When Al-site Co at the symmetric tilt grain boundary with (112) boundary plane and [11̄0] tilt axis in θ-CuAl₂ (replacing the least crowded aluminum atom, one solute atom for every 0.83 nm²) is calculated with r2SCAN meta-GGA (remark: not checked against measurements; a lower, rearranged form isn't counted), the segregation energy from a substitutional site in bulk CuAl2 (negative if bound) is -0.30 eV. When an N atom (in C8H26N4Sn; bonded to 2 C and Sn; one of 2 alike) of reacted Sn(NMe2)4 (turned into C8H26N4Sn (with H2 from the slab, on O)) on α-quartz SiO2(0001) with 9.7 geminal silanols per nm² (coverage 0.70 per nm²) is calculated with r2SCAN on r2SCAN+rVV10 geometries (remark: other products may be lower), the Bader charge of N (ground state) is -1.34 e, the Bader charge of N (with the core hole, counting its charge) is -1.21 e, the adsorbate's gain of Bader electrons with the core hole (which overstates the charge transfer) is 0.11 and the range of the initial-state N 1s shifts over the like atoms (highest less lowest) is 0.11 eV. When a surface Ge atom (bonded to H and 3 Si; 0.4 Å below the adsorbate-free surface's top heavy atom) beside reacted H2S (split into SH (on Si) and H (on Ge)) on bare Si0.5Ge0.5(100), with buckled dimers (p(2×2)) (coverage 0.82 per nm²) is calculated with PBEsol ΔSCF on r2SCAN+rVV10 geometries (remark: its lab check passed, but had no case like this; one random arrangement of the alloy; a 3p hole stands in for the 3d one; other products may be lower), the core-level Ge 3d5/2 binding energy (from the vacuum level of the adsorbate-free surface, calibrated to one measured line) is 34.11 eV and the core-level Ge 3d5/2 binding-energy shift (relative to the substrate's own line) is 0.19 eV. When a supported Pd_6 cluster on bare AlN(101̄0) (most stable configuration found, no reaction with the surface) is calculated with r2SCAN+rVV10 (remark: this method missed its lab check; a larger cell may hold a lower, longer shape), the binding energy per atom against isolated adatoms (positive if bound) is 0.57 eV, the energy to detach one atom as an isolated adatom is 0.84 eV, the binding energy per atom against free atoms (positive if bound) is 3.62 eV, the energy to split into adsorbed clusters of 4 and 2 atoms is 1.42 eV and the energy to split into adsorbed clusters of 3 and 3 atoms is 1.58 eV. We ran r2SCAN+rVV10 on a 4-layer stack of BN in Ab Bc Ab Ba stacking (sites lettered from the bottom, anions in capitals) and found that its lattice constant (fixed at the lone layer's) is 2.498 Å. When the gas-phase ion-pair formation e⁻ + AlCl(NEt2) → Al(NEt2)⁺ + Cl⁻ + e⁻ is calculated with r2SCAN-D4//ωB97X-D3(BJ) (remark: not checked against measurements), the thermochemical threshold energy at 0 K is 7.42 eV. We ran rev-vdW-DF2 on r2SCAN+rVV10 geometries on the reaction P=O + NH3 → P(NH2)-OH of one molecule with one P=O bond in borophosphosilicate glass with three B and two P to 14 Si (modelled as Si28B6P4O75) (at one 1.46 Å bond picked for a low product, with the attacked P bonded to 4 O, and the double bond's O to 1 P) (remark: not checked against measurements; the glass is a bond-switching model; other bonds change too) and found that its energy of the molecule beside the bond before it reacts (relative to the free gas and the empty glass) is -1.36 eV. When substitutional Cl on Si sites at the CoSi(001)/TiN(111) interface (B20 CoSi, N-terminated TiN) (areal solute density 1/1.15 nm⁻², commensurate 6:15 surface cells, θ = 0°, ε(TiN) = 1.5%, -2.4%) is calculated with r2SCAN meta-GGA (remark: this method missed its lab check; an idealized interface, with no sites tried inside the TiN; the host has moments that may be an artifact; the interface was relaxed in a higher electronic state), the Rice-Wang change in the work of separation per solute atom (negative if embrittling) (solute on the TiN fracture surface) is -2.10 eV and the change in the work of separation per area (solute on the TiN fracture surface) is -0.29 J/m². When N incorporated on the O sublattice in θ-Al₂O₃ (charge 0, spin 1/2, on the O site with 3 Al at a mean 1.79 Å, about Cs symmetry, nucleus: O with 3 Al at 1.75 to 1.88 Å, 2.76 Å from the atom with the most spin, mean of 2 alike) is calculated with DD-PBE0 on HSE06 geometries, the isotropic ¹⁷O hyperfine coupling a is -1.91 MHz, the axial ¹⁷O hyperfine coupling b (A∥ = a + 2b) is -2.15 MHz, the quadrupole coupling eQVzz/h of ¹⁷O is 2.99 MHz and the net spin on the atom (in its Voronoi cell) is 0.010 electrons. We ran ωB97M-V//ωB97X-D3(BJ) on Cl loss from BCl₃(NH₃)⁺ to give BCl₂(NH₃)⁺ in the gas phase (remark: not checked against measurements) and found that its dissociation energy at 0 K is 0.51 eV. When a C atom (in C12H11Mo; bonded to H, 2 C and Mo; one of 6 alike) of reacted Mo(C6H6)2 (split into C12H11Mo (on Mo) and H (on Mo)) on bare Mo(110) slab (adsorbed at a surface density of 0.89 × 10¹⁴ per cm²) is calculated with PBEsol ΔSCF on r2SCAN+rVV10 geometries (remark: its lab check passed, but had no case like this; other products may be lower), the core-level C 1s binding energy (from the Fermi level, calibrated to one measured line) is 284.59 eV. We ran r2SCAN+rVV10 on tricarbonyl(2,3-dimethylbutadiene)ruthenium adsorbed on a full inhibitor layer of butanethiol (bound by BuSH → C4H9S* + ½ H2; 6.1 per nm²), less one molecule per cell, on Cu(111) (clean surface) (cell footprint 1.48 nm²) (remark: not checked against measurements) and found that its molecular adsorption energy (negative if bound) is -0.61 eV.